crystal & system & functional & remark & ion-clamped dielectric constant perpendicular to c & out-of-plane optical dielectric constant (parallel to c) \\
\hline
wz-Al0.75Sc0.25N with a cation-site Ga concentration of 16.7% & (0001) film at 0% biaxial strain, one quasi-random Al28Sc12Ga8N48 cell & DFT-r2SCAN & the same calculation in r2SCAN+rVV10 missed its lab check & 4.96 & 5.16 \\